Simulation summary

formula & system & theory & remark & result \\
\hline
amorphous In-Ga-Zn oxide (In:Ga:Zn = 2:3:1) & O atom (neighbours Ga at 1.84 Å (which has 4 O), In at 2.06 Å (6 O), Zn at 2.07 Å (5 O)), defect-free, quenched sample 5, rearranged to a lower form, 1 eV broadening, energy scale calibrated to ZnO's measured peak & LAK with a full core hole on r2SCAN geometries & not checked against measurements; a learned potential made the glass & peak cross-section of the O K-edge absorption (1st of 4 peaks) 0.98 Mb; peak cross-section of the O K-edge absorption (2nd of 4 peaks) 0.85 Mb; peak cross-section of the O K-edge absorption (3rd of 4 peaks) 0.45 Mb; peak cross-section of the O K-edge absorption (4th of 4 peaks) 0.50 Mb \\
a-Ga-Zn-O (cation ratio Ga:Zn = 1:2) & O atom (neighbours Ga at 1.82 Å (which has 4 O), Zn at 1.92 Å (4 O), Zn at 1.93 Å (4 O); 2.99 Å from the defect) at an O vacancy (charge 0; the missing O was bonded to 4 Zn; nearest metals Zn at 1.5 Å, Zn at 1.5 Å, Zn at 1.8 Å, Ga at 2.9 Å and Zn at 3.0 Å), 1 eV broadening, energy scale calibrated to ZnO's measured peak & LAK with a full core hole on r2SCAN geometries & not checked against measurements; a learned potential made the glass & peak cross-section of the O K-edge absorption (1st of 2 peaks) 1.09 Mb; peak cross-section of the O K-edge absorption (2nd of 2 peaks) 0.35 Mb \\